DFT results

a free-standing (100) film of 6 cation layers cut from brookite (Pbca) TiO2, indexed on a 9.2 × 5.4 × 5.1 Å cell, bare by r2SCAN+rVV10 (remark: not checked against measurements) -> specific surface energy (mean of both faces) 1.37 J/m², absolute vacuum-level difference between the two surfaces 0.00 eV
unsupported (101) nanosheet comprising 6 cationic layers of t-HfO2 (P42/nmc), planes indexed using lattice constants 3.6, 3.6, 5.2 Å, after adsorption of 2 H2O on each face of the 45 Å² cell by PBEsol on r2SCAN+rVV10 geometries (remark: the same calculation in r2SCAN+rVV10 missed its lab check) -> specific surface energy (mean of both faces, relative to the crystal and free H2O at 0 K) 0.19 J/m², average adsorption energy E_ads per H2O molecule, referenced to the clean slab (negative if favourable) -1.471 eV
a free-standing (010) film of 6 cation layers cut from monoclinic (P21/c) Hf0.5Zr0.5O2, Hf and Zr in alternate planes, with 2 × (O added as a peroxide) on each face per 27 Å² cell by one-shot HSE06 on r2SCAN+rVV10 orbitals and geometries (remark: not checked against measurements) -> specific surface energy (mean of both faces, relative to the crystal and free O2 at 0 K) 1.64 J/m², ΔE vs. bulk m-phase (P21/c) and free O2 at 0 K 453.4 meV per cation, peroxide formation energy per added O, referenced to the clean slab and O2 (negative = exothermic) 0.236 eV, ΔIP vs. bare film (bulk VBM reference, mean of both surfaces) 0.02 eV
cubic TiN [Fm-3m], (332) surface, unreconstructed stepped surface with N-terminated (111) terraces, edge termination favoured by PBEsol at midpoint chemical potentials, minimum coordination number 3 (on N), N-deficient by 0.67 atoms per period vs. bulk and terraces by LDA on rescaled PBEsol geometries (remark: not checked against measurements) -> specific surface energy (chemical potentials midway between the pure elements' limits) 3.85 J/m²
unsupported (100) nanosheet comprising 8 cationic layers of t-ZrO2 (P42/nmc), planes indexed using lattice constants 3.6, 3.6, 5.2 Å, after adsorption of 5 H2O on each face of the 37 Å² cell by PBEsol on r2SCAN+rVV10 geometries (remark: the same calculation in r2SCAN+rVV10 missed its lab check) -> specific surface energy (mean of both faces, relative to the crystal and free H2O at 0 K) -0.88 J/m²
orthorhombic TiSi [Pnma], (001) surface, outer planes as cut: Si/Ti/Ti/Si at depths of 0.0/0.1/1.4/1.5 Å, axes: 6.5 × 3.6 × 5.0 Å by optB88-vdW//rev-vdW-DF2 (remark: not checked against measurements) -> specific surface energy 2.50 J/m²
cubic CoSi [P213], (110) surface, outer planes as cut: Co/CoSi/Si/Si at depths of 0.0/0.7/1.2/1.6 Å by optB88-vdW//rev-vdW-DF2 (remark: not checked against measurements) -> specific surface energy 2.53 J/m²
a free-standing (100) film of 6 cation layers cut from rutile (P42/mnm) SnO2, 2×1 cell, with 1 × (O replaced by 2 Cl) on each face per 30 Å² cell by LDA on r2SCAN+rVV10 geometries (remark: not checked against measurements) -> specific surface energy (mean of both faces, relative to the crystal and free HCl and H2O at 0 K) 0.70 J/m², energy relative to the bulk rutile (P42/mnm) phase and free HCl and H2O at 0 K 221.1 meV per cation, reaction energy relative to the bare film per O replaced by 2 Cl, consuming HCl and releasing H2O (negative if favorable) -1.589 eV, absolute vacuum-level difference between the two surfaces 0.00 eV
CoSi2, (553) surface, CaF2 type, unreconstructed, vicinal of (111), intact Si-Co-Si terrace layer, 2nd lowest-energy edge (PBEsol, midpoint μ), min. CN = 4 at Si, ΔN_Si = +1 per period vs. bulk + terraces by DFT (PBEsol) (remark: not checked against measurements) -> specific surface energy (chemical potentials midway between the pure elements' limits) 2.06 J/m²
unsupported ultrathin film of rutile-phase GeO2 (P42/mnm) consisting of 6 cation planes parallel to (101), 2×1 supercell, 5 H2O adsorbed on each surface per 46 Å² cell by one-shot HSE06 on r2SCAN+rVV10 orbitals and geometries (remark: the same calculation in r2SCAN+rVV10 missed its lab check) -> specific surface energy (mean of both faces, relative to the crystal and free H2O at 0 K) -0.43 J/m², average adsorption energy E_ads per H2O molecule, referenced to the clean slab (negative if favourable) -1.175 eV